Calculated properties

Measurements on GaN (P63mc) find an electron affinity of 4.1 eV. We ran HSE06 on the (001) surface plane of rock-salt GaN (space group No. 225) (t_film = 12.8 Å) and found that its CBM depth below vacuum is 4.2 eV.